DFT results

* HfSiO4 (Ima2, orthorhombic): DFT-r2SCAN m_e* 0.81 m0